Computed values

Within PET-OMAD-S (machine-learned potential), CsKInBi in R3m is found to have an elastic constant C44 of 9.75 GPa, a Poisson's ratio (Hill average) of 0.288, a longitudinal speed of sound in a polycrystal of 1.724 km/s, a transverse speed of sound in a polycrystal of 0.940 km/s and an elastic Debye temperature of 89.57 K.